Formula; Space group; System; Theory; Remark; Result
Co8 Ir2 Ni1; C2/m; -; DFT-PBEsol; -; "mean density of states in a window of roughly ±0.4 eV centred on E_F 1.352 states/eV per atom; near-E_F spin polarization -28.60 %; largest local spin magnetic moment μ_spin 1.667 μ_B"
TaNb3W2Mo6; Immm; at 6 GPa; DFT-PBEsol; -; mean density of states in a window of roughly ±0.4 eV centred on E_F 0.497 states/eV per atom
Al4 Mn1 Pd2; R-3m; no spin; hybrid DFT (HSE06); -; mean density of states in a window of roughly ±0.4 eV centred on E_F 0.386 states/eV per atom
Cd1 Cu2 S3 Se1 Sn1; Cm; Cm order with 50% unlike pairs; DFT-PBEsol; -; "mean density of states in a window of roughly ±0.4 eV centred on E_F 0.296 states/eV per atom; ΔE relative to the Cm ordered structure (67% unlike pairs) 69.67 meV atom⁻¹"
BaCaMg4Bi4; Cmme; on the lattice of BaCaMg4Sb4; DFT-PBEsol; -; mean density of states in a window of roughly ±0.4 eV centred on E_F 0.157 states/eV per atom
Al1 Ir6 Li5; Immm; -; DFT (r2SCAN); -; mean density of states in a window of roughly ±0.4 eV centred on E_F 0.820 states/eV per atom
Ag1 Cu2 O4; Imma; -1% biaxial strain in the (010) plane; DFT (r2SCAN); -; "mean density of states in a window of roughly ±0.4 eV centred on E_F 0.433 states/eV per atom; energy difference ΔE with respect to the unstrained lattice 1.391 meV atom⁻¹; mean biaxial stress (tension positive) -1.418 GPa"
Fe1 Ir1 Mg1; Imma; spins parallel; DFT (LDA); -; "mean density of states in a window of roughly ±0.4 eV centred on E_F 0.849 states/eV per atom; near-E_F spin polarization -18.43 %; largest local spin magnetic moment μ_spin 1.740 μ_B"
Ru6 Si5 Zr1; Cmmm; -; hybrid DFT (HSE06); -; mean density of states in a window of roughly ±0.4 eV centred on E_F 0.120 states/eV per atom
La3FeAl2O9; Cmmm; +0.8% uniaxial strain along [010]; AM05; -; "mean density of states in a window of roughly ±0.4 eV centred on E_F 0.183 states/eV per atom; near-E_F spin polarization -41.75 %; largest local spin magnetic moment μ_spin 3.398 μ_B"
Mg1 Mo1 S4; P2/c; -; DFT-PBEsol; -; mean density of states in a window of roughly ±0.4 eV centred on E_F 0.264 states/eV per atom
Li4 Sc3 Si4; Immm; -; DFT-PBEsol; -; mean density of states in a window of roughly ±0.4 eV centred on E_F 0.269 states/eV per atom
Cr4NiGaS8; F-43m; -; DFT (r2SCAN); doubtful: the run may have ended in a false, metastable or unconverged electronic or spin state; "mean density of states in a window of roughly ±0.4 eV centred on E_F 0.266 states/eV per atom; near-E_F spin polarization -82.30 %; largest local spin magnetic moment μ_spin 2.877 μ_B"
Se5 Te1 Zn6; P-3m1; -; TASK; -; mean density of states in a window of roughly ±0.4 eV centred on E_F 0.113 states/eV per atom
Ta2VSnSe8; P3m1; -1% uniaxial strain along [11-20]; r2SCAN+rVV10; -; "mean density of states in a window of roughly ±0.4 eV centred on E_F 0.423 states/eV per atom; near-E_F spin polarization 31.81 %; largest local spin magnetic moment μ_spin 1.456 μ_B; energy difference ΔE with respect to the unstrained lattice 0.376 meV atom⁻¹; σ (uniaxial, tension positive) -1.002 GPa"
Sr2YScAg4Zn4; C2/m; -; vdW-DF3-opt1; -; mean density of states in a window of roughly ±0.4 eV centred on E_F 0.747 states/eV per atom
Ca1 Ni3 O4; Pm-3n; -; DFT (r2SCAN); -; mean density of states in a window of roughly ±0.4 eV centred on E_F 0.298 states/eV per atom
Zr3Au3Zn3Al2Ga; P-1; -; DFT-PBEsol; -; mean density of states in a window of roughly ±0.4 eV centred on E_F 0.502 states/eV per atom
Co3 Mo2 Si1; P6_3/mmc; on the lattice of Mn2Co3Si; hybrid DFT (HSE06); -; mean density of states in a window of roughly ±0.4 eV centred on E_F 0.615 states/eV per atom
Ag8 Bi1 Ca2 Sb1; P-4m2; +6.75% shear strain between [100] and [001]; HISS; -; mean density of states in a window of roughly ±0.4 eV centred on E_F 0.303 states/eV per atom
ZrSn3S5Te3; P3m1; at 1.5 GPa; DFT (LDA); -; mean density of states in a window of roughly ±0.4 eV centred on E_F 0.270 states/eV per atom
IrIn2BiO8; Cmmm; -; TM; -; "mean density of states in a window of roughly ±0.4 eV centred on E_F 0.180 states/eV per atom; near-E_F spin polarization 25.24 %; largest local spin magnetic moment μ_spin 1.048 μ_B"
Ge1 Pt1 Si1; Pnma; on the lattice of SiCoGe; DFT-PBEsol; -; mean density of states in a window of roughly ±0.4 eV centred on E_F 0.226 states/eV per atom
Co3 Mo4 Ni1 Rh8; Cm; +2% biaxial strain in the (010) plane; vdW-DF-C09; -; mean density of states in a window of roughly ±0.4 eV centred on E_F 0.875 states/eV per atom